Computed values

LiCdO2(11-20) [R-3m, No. 166], 4.8 Å thick / vdW-DF-C09 (remark: doubtful: it includes the strain energy of another functional's geometry) / γ_surf: 1.34 J/m²
AlB2-type ThAl2(11-20), 11.0 Å thick / PBEsol / γ_surf: 1.58 J/m²
Ag2Ni3Sn2 [C2/m], (001) surface, 10.2 Å film / r2SCAN (remark: doubtful: it includes the strain energy of another functional's geometry) / γ_surf: 1.14 J/m²
orthorhombic platinum monosilicide(010), 7.3 Å thick / MACE-MPA-0 (machine-learned potential) / γ_surf: 1.46 J/m²
hcp rhenium(10-11) [P63/mmc, No. 194], 10.5 Å thick / LDA (remark: doubtful: it includes the strain energy of another functional's geometry) / γ_surf: 3.84 J/m²
c-boron nitride(110), 5.1 Å thick / PBEsol (remark: doubtful: it includes the strain energy of another functional's geometry) / γ_surf: 3.03 J/m²
orthorhombic-I hafnium(IV) oxide(001), 10.1 Å thick / PBEsol / γ_surf: 1.81 J/m²
ScVGe4(110) [F222, No. 22], 4.3 Å thick / PBEsol / γ_surf: 1.14 J/m²
Hg2ZnTe3(010) [Imm2, No. 44], 20.6 Å thick / r2SCAN / γ_surf: 0.16 J/m²
SnGe2O6 [C2/c], (001) surface, 10.6 Å film / LAK (remark: doubtful: it includes the strain energy of another functional's geometry) / γ_surf: 1.48 J/m²
B3Al2As5(100) [C2, No. 5], 4.1 Å thick / PET-MAD-S 1.6 (machine-learned potential) / γ_surf: 1.16 J/m²
PbGeSSe [Pmn21], (110) surface, 7.6 Å film / PBEsol / γ_surf: 0.36 J/m²
WMo4(010) [Fmmm, No. 69], 4.4 Å thick / PET-MAD-S 1.6 (machine-learned potential) / γ_surf: 2.94 J/m²
ThBiSe(101) [P4/nmm, No. 129], 11.6 Å thick / PBEsol / γ_surf: 0.56 J/m²
In2Al3As5(100) [Imm2, No. 44], 6.2 Å thick / PBEsol / γ_surf: 0.74 J/m²
TiNiSi2(100) [Pmn21, No. 31], 5.7 Å thick / PBE / γ_surf: 1.41 J/m²
scheelite-type zirconium orthogermanate(001), 10.5 Å thick / r2SCAN / γ_surf: 1.14 J/m²
AlN [F-43m], (110) surface, 9.2 Å film / r2SCAN (remark: doubtful: it includes the strain energy of another functional's geometry) / γ_surf: 2.56 J/m²
GaAlN2 [P3m1], (11-20) surface, 7.9 Å film / SevenNet-l3i5 (machine-learned potential) / γ_surf: 1.90 J/m²
bcc elemental potassium(110), 7.5 Å thick / PET-MAD-S 1.6 (machine-learned potential) / γ_surf: 0.11 J/m²; vs experiment: K (bcc, Im-3m): mean surface energy 0.149 J/m²
LiYAlSi2(100) [Imm2, No. 44], 6.0 Å thick / PBEsol (remark: doubtful: it includes the strain energy of another functional's geometry) / γ_surf: 1.19 J/m²
Al3BP4 [Cm], (010) surface, 9.3 Å film / MACE-MPA-0 (machine-learned potential) / γ_surf: 0.58 J/m²
Co2ZrSi2(100) [I4/mmm, No. 139], 3.7 Å thick / PBE (remark: doubtful: it includes the strain energy of another functional's geometry) / γ_surf: 2.53 J/m²
B2 GaCo(110) [Pm-3m, No. 221], 8.2 Å thick / PBEsol (remark: doubtful: it includes the strain energy of another functional's geometry) / γ_surf: 1.81 J/m²